Relaxed structures from a DFT study of these cases:
- a layer of atomic F on the Al-terminated NiAl(100) surface; 4.5 F atoms/nm²
- subsurface interstitial F under the Al-terminated NiAl(100) surface
- inward diffusion of F at the Al-terminated NiAl(100) surface
- outward diffusion of F at the Al-terminated NiAl(100) surface
- the transition state for diffusion of F into the Al-terminated NiAl(100) surface

They can include metastable forms, forms that only their symmetry keeps from distorting, and reference structures, such as a clean host or a free molecule. Many lattices were held, and may come from another functional. Learned potentials proposed many of the starting structures, and made any amorphous part.

A slab (40 Al, 3 F and 32 Ni atoms), relaxed in rev-vdW-DF2 with the first 24 atoms held:
75
Lattice="8.1419 0 0 0 8.1419 0 0 0 25" pbc="T T F"
Al 2.035 0 5.5
Al 6.106 0 5.5
Al 0 2.035 5.5
Al 4.071 2.035 5.5
Al 2.035 4.071 5.5
Al 6.106 4.071 5.5
Al 0 6.106 5.5
Al 4.071 6.106 5.5
Ni 0 0 6.939
Ni 4.071 0 6.939
Ni 2.035 2.035 6.939
Ni 6.106 2.035 6.939
Ni 0 4.071 6.939
Ni 4.071 4.071 6.939
Ni 2.035 6.106 6.939
Ni 6.106 6.106 6.939
Al 2.035 0 8.379
Al 6.106 0 8.379
Al 0 2.035 8.379
Al 4.071 2.035 8.379
Al 2.035 4.071 8.379
Al 6.106 4.071 8.379
Al 0 6.106 8.379
Al 4.071 6.106 8.379
Ni 4.048 0.008 9.827
Ni 2.047 2.014 9.838
Ni 2.028 6.124 9.833
Ni 6.107 6.134 9.809
Ni 0.027 8.129 9.823
Ni 6.114 2.053 9.876
Ni 4.053 4.059 9.862
Ni 8.135 4.051 9.899
Al 6.056 4.17 11.134
Al 2.065 4.075 11.234
Al 6.106 8.091 11.188
Al 2.028 0.013 11.312
Al 0.019 1.998 11.303
Al 4.074 2.034 11.33
Al 4.05 6.13 11.295
Al 8.131 6.112 11.315
Ni 6.066 1.543 12.79
Ni 2.04 2.036 12.756
F 6.383 3.56 12.841
Ni 0.336 4.137 12.752
Ni 3.877 4.174 12.778
Ni 2.027 6.186 12.76
Ni 6.046 6.28 12.756
Ni 0.002 8.115 12.786
Ni 4.021 8.13 12.778
Al 4.06 2.009 14.238
Al 2.035 0 14.294
Al 0.036 1.972 14.258
Al 2.041 4.065 14.311
Al -0.001 6.137 14.251
Al 4.042 6.165 14.272
Al 6.11 8.079 14.42
Al 6.012 4.303 14.469
Ni 8.094 4.064 15.602
Ni 4.003 4.051 15.674
Ni 6.109 2.087 15.762
Ni 2.052 1.945 15.858
Ni 2.049 6.123 15.858
Ni 0.054 8.123 15.938
Ni 4.084 8.134 15.949
Ni 6.134 6.223 15.986
Al 4.094 2.111 17.093
Al 8.138 2.123 17.068
Al 1.996 4.042 17.126
Al 0.037 6.001 17.132
Al 4.067 6.017 17.129
Al 6.098 4.076 17.193
Al 6.134 0.085 17.335
Al 2.059 8.124 17.34
F 6.123 0.176 19.027
F 2.03 8.107 19.036

A slab (40 Al, 3 F and 32 Ni atoms), relaxed in rev-vdW-DF2 with the first 24 atoms held:
75
Lattice="8.1419 0 0 0 8.1419 0 0 0 25" pbc="T T F"
Al 2.035 0 5.5
Al 6.106 0 5.5
Al 0 2.035 5.5
Al 4.071 2.035 5.5
Al 2.035 4.071 5.5
Al 6.106 4.071 5.5
Al 0 6.106 5.5
Al 4.071 6.106 5.5
Ni 0 0 6.939
Ni 4.071 0 6.939
Ni 2.035 2.035 6.939
Ni 6.106 2.035 6.939
Ni 0 4.071 6.939
Ni 4.071 4.071 6.939
Ni 2.035 6.106 6.939
Ni 6.106 6.106 6.939
Al 2.035 0 8.379
Al 6.106 0 8.379
Al 0 2.035 8.379
Al 4.071 2.035 8.379
Al 2.035 4.071 8.379
Al 6.106 4.071 8.379
Al 0 6.106 8.379
Al 4.071 6.106 8.379
Ni 0.013 0.009 9.827
Ni 2.018 2.033 9.84
Ni 6.108 2.034 9.815
Ni 2.042 6.118 9.843
Ni 6.11 6.09 9.83
Ni 4.053 8.13 9.827
Ni 0.012 4.08 9.853
Ni 4.075 4.076 9.855
Al 4.04 2.028 11.239
Al 6.105 8.12 11.218
Al 2.026 0.005 11.295
Al 8.129 2.045 11.289
Al 2.052 4.082 11.276
Al 6.12 4.055 11.281
Al 0.018 6.133 11.27
Al 4.072 6.102 11.283
Ni 6.013 1.915 12.539
Ni 6.126 6.157 12.629
Ni 4.102 0.004 12.737
Ni 2.042 2.027 12.677
Ni 4.099 4.033 12.736
Ni 0.037 4.124 12.69
Ni 2.049 6.142 12.716
Ni 8.081 0.022 12.773
Al 6.105 4.285 14.107
Al 2.05 0.008 14.213
Al 0.14 1.995 14.155
Al 4.02 1.981 14.196
Al 2.037 4.089 14.152
Al 0.011 6.137 14.197
Al 4.093 6.149 14.176
Al 6.101 8.047 14.304
F 6.559 2.553 14.695
Ni 4.046 4.093 15.512
Ni 1.999 2.038 15.739
Ni 0.182 4.192 15.714
Ni 2.078 6.188 15.679
Ni 0.01 8.106 15.843
Ni 6.169 5.982 15.914
Ni 4.102 8.077 15.862
Ni 6.09 1.457 16.474
Al 3.99 2.118 17.035
Al 6.115 3.871 16.976
Al 4.05 5.953 17.039
Al 0.08 2.104 17.094
Al 2.108 4.091 17.108
Al 0.113 6.038 17.099
Al 2.072 8.135 17.192
Al 6.093 7.716 17.653
F 2.014 0.067 18.891
F 6.142 7.56 19.332

A slab (40 Al, 3 F and 32 Ni atoms), relaxed in rev-vdW-DF2 with the first 24 atoms held:
75
Lattice="8.1419 0 0 0 8.1419 0 0 0 25" pbc="T T F"
Al 2.035 0 5.5
Al 6.106 0 5.5
Al 0 2.035 5.5
Al 4.071 2.035 5.5
Al 2.035 4.071 5.5
Al 6.106 4.071 5.5
Al 0 6.106 5.5
Al 4.071 6.106 5.5
Ni 0 0 6.939
Ni 4.071 0 6.939
Ni 2.035 2.035 6.939
Ni 6.106 2.035 6.939
Ni 0 4.071 6.939
Ni 4.071 4.071 6.939
Ni 2.035 6.106 6.939
Ni 6.106 6.106 6.939
Al 2.035 0 8.379
Al 6.106 0 8.379
Al 0 2.035 8.379
Al 4.071 2.035 8.379
Al 2.035 4.071 8.379
Al 6.106 4.071 8.379
Al 0 6.106 8.379
Al 4.071 6.106 8.379
Ni 2.041 2.033 9.84
Ni 6.111 2.037 9.816
Ni 0.014 4.08 9.844
Ni 2.025 6.096 9.847
Ni 6.112 6.119 9.834
Ni 0 8.13 9.827
Ni 4.063 8.138 9.837
Ni 4.061 4.075 9.853
Al 0.01 2.027 11.24
Al 6.112 4.09 11.239
Al 6.112 0.008 11.269
Al 4.075 2.041 11.258
Al 2.04 4.065 11.296
Al 0.001 6.114 11.296
Al 4.064 6.106 11.267
Al 2.017 8.126 11.271
Ni 6.167 2.096 12.572
Ni 4.054 8.134 12.641
Ni 1.977 1.996 12.684
Ni 8.122 4.042 12.711
Ni 4.124 4.105 12.729
Ni 2.029 6.105 12.718
Ni 6.105 6.089 12.675
Ni 8.136 0.033 12.771
Al 3.95 2.092 14.026
Al 6.157 8.017 14.128
Al 2.003 4.047 14.156
Al 6.148 4.1 14.218
Al 8.118 6.081 14.184
Al 4.059 6.179 14.193
Al 2.061 8.119 14.222
Al 0.025 2.019 14.257
F 5.394 1.362 14.955
Ni 4.03 4.114 15.524
Ni 1.971 6.039 15.638
Ni 2.184 1.944 15.72
Ni 0.087 3.983 15.731
Ni 5.991 6.239 15.783
Ni 0.006 8.134 15.783
Ni 3.898 7.963 16.082
Ni 6.678 2.042 16.471
Al 4.24 2.087 16.997
Al 6.082 4.175 17.029
Al 8.104 6.026 16.969
Al 2.131 4.062 17.089
Al 3.996 5.944 17.18
Al 1.95 7.965 17.231
Al 6.096 8.077 17.418
Al 0.494 2.048 17.478
F 1.304 0.832 18.671
F 6.222 7.734 19.079

A slab (40 Al, 3 F and 32 Ni atoms), relaxed in rev-vdW-DF2 with the first 24 atoms held:
75
Lattice="8.1419 0 0 0 8.1419 0 0 0 25" pbc="T T F"
Al 2.035 0 5.5
Al 6.106 0 5.5
Al 0 2.035 5.5
Al 4.071 2.035 5.5
Al 2.035 4.071 5.5
Al 6.106 4.071 5.5
Al 0 6.106 5.5
Al 4.071 6.106 5.5
Ni 0 0 6.939
Ni 4.071 0 6.939
Ni 2.035 2.035 6.939
Ni 6.106 2.035 6.939
Ni 0 4.071 6.939
Ni 4.071 4.071 6.939
Ni 2.035 6.106 6.939
Ni 6.106 6.106 6.939
Al 2.035 0 8.379
Al 6.106 0 8.379
Al 0 2.035 8.379
Al 4.071 2.035 8.379
Al 2.035 4.071 8.379
Al 6.106 4.071 8.379
Al 0 6.106 8.379
Al 4.071 6.106 8.379
Ni 4.084 0.005 9.83
Ni 8.135 0.009 9.844
Ni 2.035 2.03 9.839
Ni 6.113 2.026 9.839
Ni 4.073 4.067 9.836
Ni 2.036 6.112 9.825
Ni 6.102 6.119 9.834
Ni 8.133 4.059 9.855
Al 2.028 4.061 11.24
Al 2.047 0.001 11.253
Al 6.099 0.006 11.3
Al 0.002 2.03 11.29
Al 4.078 2.024 11.27
Al 6.098 4.073 11.258
Al 4.079 6.123 11.266
Al 8.131 6.108 11.251
Ni 4.077 4.074 12.632
Ni 2.019 6.129 12.592
Ni 2.064 1.958 12.711
Ni 6.095 2.05 12.716
Ni 8.081 4.088 12.702
Ni 6.132 6.106 12.711
Ni 0.023 8.121 12.703
Ni 4.049 0.023 12.777
Al 1.951 3.975 13.971
Al 4.165 6.173 14.128
Al 6.13 0.017 14.178
Al 8.126 1.974 14.165
Al 4.088 2.11 14.213
Al 6.055 4.06 14.214
Al 0.041 6.118 14.185
Al 2.03 8.11 14.257
F 2.854 5.171 15.103
Ni 0.011 3.985 15.506
Ni 6.147 6.101 15.635
Ni 4.084 0.084 15.664
Ni 2.03 2.123 15.651
Ni 0.003 8.136 15.735
Ni 6.132 2.012 15.765
Ni 4.522 4.113 16.251
Ni 2.138 6.713 16.48
Al 2.1 4.223 16.949
Al 0.017 6.047 17.019
Al 6.153 8.138 17.04
Al 0.01 2.089 17.108
Al 4.115 2.061 17.096
Al 4.283 6.256 17.295
Al 6.458 4.082 17.353
Al 2.007 0.506 17.504
F 5.306 7.282 18.509
F 3.3 1.352 18.616

A slab (40 Al, 3 F and 32 Ni atoms), relaxed in rev-vdW-DF2 with the first 24 atoms held:
75
Lattice="8.1419 0 0 0 8.1419 0 0 0 25" pbc="T T F"
Al 2.035 0 5.5
Al 6.106 0 5.5
Al 0 2.035 5.5
Al 4.071 2.035 5.5
Al 2.035 4.071 5.5
Al 6.106 4.071 5.5
Al 0 6.106 5.5
Al 4.071 6.106 5.5
Ni 0 0 6.939
Ni 4.071 0 6.939
Ni 2.035 2.035 6.939
Ni 6.106 2.035 6.939
Ni 0 4.071 6.939
Ni 4.071 4.071 6.939
Ni 2.035 6.106 6.939
Ni 6.106 6.106 6.939
Al 2.035 0 8.379
Al 6.106 0 8.379
Al 0 2.035 8.379
Al 4.071 2.035 8.379
Al 2.035 4.071 8.379
Al 6.106 4.071 8.379
Al 0 6.106 8.379
Al 4.071 6.106 8.379
Ni 4.065 0.002 9.844
Ni 2.037 2.036 9.828
Ni 6.1 2.035 9.83
Ni 0.004 4.069 9.843
Ni 4.069 4.071 9.839
Ni 2.043 6.108 9.828
Ni 6.107 6.107 9.838
Ni 0 8.14 9.835
Al 2.032 0.01 11.267
Al 0.005 2.031 11.258
Al 4.057 2.038 11.27
Al 2.039 4.066 11.267
Al 6.108 4.077 11.262
Al 0.005 6.103 11.261
Al 4.081 6.111 11.27
Al 6.098 8.137 11.262
Ni 6.105 2.036 12.638
Ni 4.061 0.012 12.727
Ni 2.021 2.039 12.739
Ni 0.002 4.06 12.695
Ni 4.084 4.074 12.704
Ni 2.044 6.113 12.658
Ni 6.13 6.106 12.707
Ni 8.126 8.136 12.686
Al 8.078 2.009 14.134
Al 2.063 4.111 14.133
Al 0.061 6.109 14.138
Al 4.078 6.109 14.131
Al 2.003 8.118 14.143
Al 6.101 0.048 14.153
Al 4.076 2.057 14.156
Al 6.11 4.018 14.153
Ni 4.031 0.018 15.536
Ni 6.175 6.112 15.517
Ni 1.978 2.055 15.567
Ni 0.049 4.054 15.559
Ni 4.082 4.08 15.634
Ni 8.105 8.099 15.716
Ni 2.162 6.124 15.833
Ni 5.833 2 15.974
Al 8.056 2.04 16.899
Al 2.007 0.04 16.987
Al 2.02 4.062 17.001
Al 6.158 4.122 16.966
Al 0.019 6.044 16.975
Al 4.217 6.129 16.979
Al 6.058 8.063 17.021
Al 3.814 2.049 17.212
F 2.935 0.774 18.4
F 2.927 3.322 18.423
F 5.111 7.124 18.358

A slab (40 Al, 3 F and 32 Ni atoms), relaxed in rev-vdW-DF2 with the first 24 atoms held:
75
Lattice="8.1419 0 0 0 8.1419 0 0 0 25" pbc="T T F"
Al 2.035 0 5.5
Al 6.106 0 5.5
Al 0 2.035 5.5
Al 4.071 2.035 5.5
Al 2.035 4.071 5.5
Al 6.106 4.071 5.5
Al 0 6.106 5.5
Al 4.071 6.106 5.5
Ni 0 0 6.939
Ni 4.071 0 6.939
Ni 2.035 2.035 6.939
Ni 6.106 2.035 6.939
Ni 0 4.071 6.939
Ni 4.071 4.071 6.939
Ni 2.035 6.106 6.939
Ni 6.106 6.106 6.939
Al 2.035 0 8.379
Al 6.106 0 8.379
Al 0 2.035 8.379
Al 4.071 2.035 8.379
Al 2.035 4.071 8.379
Al 6.106 4.071 8.379
Al 0 6.106 8.379
Al 4.071 6.106 8.379
Ni 0 0.002 9.835
Ni 2.04 2.041 9.832
Ni 6.102 2.03 9.832
Ni 0.003 4.076 9.844
Ni 4.069 4.068 9.834
Ni 2.041 6.113 9.832
Ni 6.105 6.102 9.836
Ni 4.067 8.137 9.838
Al 2.039 0.013 11.266
Al 0.005 2.044 11.258
Al 4.064 2.025 11.269
Al 2.043 4.083 11.268
Al 6.105 4.064 11.261
Al 0.006 6.112 11.264
Al 4.074 6.1 11.272
Al 6.095 8.128 11.261
Ni 8.131 0.021 12.66
Ni 6.114 2.013 12.664
Ni 2.021 2.057 12.714
Ni 4.085 4.048 12.704
Ni 0 4.077 12.683
Ni 2.035 6.137 12.704
Ni 6.123 6.085 12.701
Ni 4.066 8.131 12.736
Al 1.989 0.046 14.142
Al 4.086 2.018 14.141
Al 6.125 4.006 14.14
Al 2.052 4.122 14.121
Al 4.081 6.068 14.13
Al 0.012 6.155 14.141
Al 6.125 8.12 14.143
Al 8.102 2.037 14.163
Ni 4.053 8.071 15.538
Ni 2.017 2.148 15.6
Ni 4.095 4.033 15.639
Ni 0.071 4.15 15.586
Ni 6.09 6.013 15.595
Ni 2.089 6.205 15.659
Ni 8.096 0.062 15.779
Ni 6.036 1.868 15.803
Al 6.149 4.005 16.94
Al 2.049 0.096 16.982
Al 3.993 1.974 16.987
Al 0.008 2.137 16.976
Al 2.069 4.162 17.008
Al 0.007 6.121 16.955
Al 6.022 7.972 17.023
Al 4.074 6.042 17.129
F 3.051 1.017 18.348
F 3.037 5.047 18.407
F 5.046 7.085 18.392
